| Formula | Space group | System | Theory | Remark | Result |
|---|---|---|---|---|---|
| CaMgIn | P-62m | - | PBEsol | doubtful | electronic density of states near the Fermi level (within about 0.2 eV) 0.559 states/eV per atom |
| FrCdI3 (001) | C2/m | 12.2 Å thick film | PBEsol | - | calculated minimum direct band gap 2.916 eV |